{"formula": "α-Al2O3", "sg": "R-3c", "case": "C on O's site next to Hf on Al's site, in its lowest form at each charge", "xc": "DD-r2SCAN", "remark": "not checked against measurements", "relaxation volume ΔV_rel of the -1 charge state, Fermi energy at the valence band edge [Å³]": 17.3, "relaxation volume of the defect with charge -1, electron chemical potential at the CBM [Å³]": 9.3, "gradient of formation energy against tensile biaxial strain, (001) plane, charge -1, p-type limit (EF at VBM) [meV/%]": -600, "minimum ∂E_form/∂ε over orientations, uniaxial tension along [100] with lateral relaxation, charge state -1, Fermi level at Ev [meV/%]": -215, "max. dE_f/dε over orientations (uniaxial stress ∥ [100], tensile ε > 0, q = -1, EF = E_VBM) [meV/%]": -206}